Simulation summary

gas-phase reaction [AlH2(SMe)]2 → 2 AlH2(SMe)
functional: ωB97M-V//PBE0-D3(BJ)
remark: not checked against measurements
enthalpy change of dissociation at 298 K: 180.6 kJ mol⁻¹
Gibbs free energy of reaction at 298 K and 1 bar: 125 kJ mol⁻¹
Gibbs free energy of reaction at 500 K and 1 bar: 86 kJ mol⁻¹
Gibbs free energy of reaction at 700 K and 1 bar: 48 kJ mol⁻¹